Calculations on Al2CsF7 (#51) with r2SCAN+rVV10 yield a formation energy from the elements of -3.77 eV atom⁻¹.
Calculations on Tl2GeB2O6 (#166) with r2SCAN yield a formation energy from the elements of -1.85 eV atom⁻¹.
With r2SCAN, we obtain for GdPt2B2C (I4/mmm) a formation energy from the elements of -0.69 eV atom⁻¹.
Calculations on tetragonal SnCu3S4 with LDA yield a formation energy from the elements of -0.39 eV atom⁻¹.
Calculations on ReTiBa2O6 (#225) with HSE06 yield a formation energy from the elements of -2.69 eV atom⁻¹.
With PBE, we obtain for GdLiRb2Cl6 (#225) a formation energy from the elements of -2.14 eV atom⁻¹.
Calculations on Cu3KTe2 (#194) with r2SCAN yield a formation energy from the elements of -0.30 eV atom⁻¹.
With r2SCAN+rVV10, we obtain for BiSb2O4Cl (P4/mmm) a formation energy from the elements of -1.37 eV atom⁻¹.
With r2SCAN, we obtain for Re4B (#194) (no spin) a formation energy from the elements of 0.06 eV atom⁻¹.
Calculations on FeRe2O8 (R-3) with r2SCAN+U yield a formation energy from the elements of -1.81 eV atom⁻¹.
Calculations on ordered K1.5Li0.5O (#72) with HSE06 yield a formation energy from the elements of -1.02 eV atom⁻¹.
Calculations on CoMnB (#63) with r2SCAN yield a formation energy from the elements of -0.31 eV atom⁻¹.